Relaxed structures from a DFT study of the reaction Ir(CH2CHCHCH2)(Cp)* → Ir(cyclo[CCHCHCHCH])(CH2CHCHCH2)* + H* on Ir(111) precovered with 5.6 NH per nm²

They can include metastable forms and reference structures, such as a clean host or a free molecule. Learned potentials proposed many of the starting structures, and made any amorphous part.

A slab (H9Ir150N9), relaxed in rev-vdW-DF2 with the first 100 atoms held:
168
Lattice="13.643 0 0 -6.8215 11.8152 0 0 0 30" pbc="T T F"
Ir 1.364 0.788 6
Ir 4.093 0.788 6
Ir 6.821 0.788 6
Ir 9.55 0.788 6
Ir 12.279 0.788 6
Ir 0 3.151 6
Ir 2.729 3.151 6
Ir 5.457 3.151 6
Ir 8.186 3.151 6
Ir 10.914 3.151 6
Ir -1.364 5.514 6
Ir 1.364 5.514 6
Ir 4.093 5.514 6
Ir 6.822 5.514 6
Ir 9.55 5.514 6
Ir -2.729 7.877 6
Ir 0 7.877 6
Ir 2.729 7.877 6
Ir 5.457 7.877 6
Ir 8.186 7.877 6
Ir -4.093 10.24 6
Ir -1.364 10.24 6
Ir 1.364 10.24 6
Ir 4.093 10.24 6
Ir 6.822 10.24 6
Ir 0 0 8.228
Ir 2.729 0 8.228
Ir 5.457 0 8.228
Ir 8.186 0 8.228
Ir 10.914 0 8.228
Ir -1.364 2.363 8.228
Ir 1.364 2.363 8.228
Ir 4.093 2.363 8.228
Ir 6.822 2.363 8.228
Ir 9.55 2.363 8.228
Ir -2.729 4.726 8.228
Ir 0 4.726 8.228
Ir 2.729 4.726 8.228
Ir 5.457 4.726 8.228
Ir 8.186 4.726 8.228
Ir -4.093 7.089 8.228
Ir -1.364 7.089 8.228
Ir 1.364 7.089 8.228
Ir 4.093 7.089 8.228
Ir 6.821 7.089 8.228
Ir -5.457 9.452 8.228
Ir -2.729 9.452 8.228
Ir 0 9.452 8.228
Ir 2.729 9.452 8.228
Ir 5.457 9.452 8.228
Ir 0 1.575 10.456
Ir 2.729 1.575 10.456
Ir 5.457 1.575 10.456
Ir 8.186 1.575 10.456
Ir 10.914 1.575 10.456
Ir -1.364 3.938 10.456
Ir 1.364 3.938 10.456
Ir 4.093 3.938 10.456
Ir 6.822 3.938 10.456
Ir 9.55 3.938 10.456
Ir -2.729 6.301 10.456
Ir 0 6.301 10.456
Ir 2.729 6.301 10.456
Ir 5.457 6.301 10.456
Ir 8.186 6.301 10.456
Ir -4.093 8.665 10.456
Ir -1.364 8.665 10.456
Ir 1.364 8.665 10.456
Ir 4.093 8.665 10.456
Ir 6.821 8.665 10.456
Ir -5.457 11.027 10.456
Ir -2.729 11.027 10.456
Ir 0 11.027 10.456
Ir 2.729 11.027 10.456
Ir 5.457 11.027 10.456
Ir 1.364 0.788 12.684
Ir 4.093 0.788 12.684
Ir 6.821 0.788 12.684
Ir 9.55 0.788 12.684
Ir 12.279 0.788 12.684
Ir 0 3.151 12.684
Ir 2.729 3.151 12.684
Ir 5.457 3.151 12.684
Ir 8.186 3.151 12.684
Ir 10.914 3.151 12.684
Ir -1.364 5.514 12.684
Ir 1.364 5.514 12.684
Ir 4.093 5.514 12.684
Ir 6.822 5.514 12.684
Ir 9.55 5.514 12.684
Ir -2.729 7.877 12.684
Ir 0 7.877 12.684
Ir 2.729 7.877 12.684
Ir 5.457 7.877 12.684
Ir 8.186 7.877 12.684
Ir -4.093 10.24 12.684
Ir -1.364 10.24 12.684
Ir 1.364 10.24 12.684
Ir 4.093 10.24 12.684
Ir 6.822 10.24 12.684
Ir 0.009 0.006 14.915
Ir 5.452 0.001 14.902
Ir 8.187 0.001 14.901
Ir 1.364 2.368 14.898
Ir 4.095 2.368 14.905
Ir 6.831 2.364 14.922
Ir 9.544 2.369 14.91
Ir 12.267 2.355 14.91
Ir -2.728 4.725 14.907
Ir 0.005 4.722 14.899
Ir 2.722 4.72 14.869
Ir 5.456 4.722 14.904
Ir 8.186 4.722 14.892
Ir -1.372 7.086 14.89
Ir 1.377 7.098 14.917
Ir 4.092 7.082 14.924
Ir 6.829 7.092 14.913
Ir 9.541 7.086 14.923
Ir 5.447 9.446 14.906
Ir 8.182 9.444 14.889
Ir -2.732 9.455 14.887
Ir 0.014 9.464 14.906
Ir 2.733 9.46 14.876
Ir -4.108 11.809 14.898
Ir 4.096 11.807 14.916
Ir -0.008 1.599 17.14
Ir 2.771 1.562 17.066
Ir 5.423 1.618 17.13
Ir 10.889 1.585 17.098
Ir -1.348 3.948 17.134
Ir 4.078 3.907 17.139
Ir -2.689 6.334 17.131
Ir 2.736 6.274 17.117
Ir -0.04 6.357 17.071
Ir 5.474 6.356 17.122
Ir 4.074 8.631 17.136
Ir -1.321 8.651 17.061
Ir -2.745 11.031 17.115
Ir 5.498 11.059 17.11
Ir 9.589 3.946 17.153
Ir 6.797 3.953 17.157
Ir -4.052 8.668 17.158
Ir 1.318 8.658 17.151
Ir 6.801 8.68 17.156
Ir -0.073 10.995 17.154
Ir 2.758 11.004 17.229
Ir 8.176 1.66 17.285
Ir 1.36 3.955 17.264
Ir 8.197 6.404 17.296
Ir -5.46 11.112 17.299
N 6.721 0.766 18.404
N 9.612 0.817 18.449
N 2.809 4.759 18.446
N 6.754 5.519 18.432
N 9.642 5.518 18.418
N 2.709 9.356 18.424
N -4.017 10.227 18.436
N 6.751 10.23 18.446
N -0.058 3.13 18.455
H 6.691 0.768 19.428
H 9.68 5.517 19.441
H 2.695 9.31 19.448
H 9.653 0.828 19.473
H -0.086 3.123 19.479
H 2.839 4.781 19.47
H 6.721 5.511 19.456
H -3.975 10.234 19.459
H 6.728 10.229 19.47
